First-principles data

Ta3W4N7 (P-6m2)
functional: PET-MAD-S 1.6 (machine-learned potential)
formation energy from the elements: -0.64 eV/atom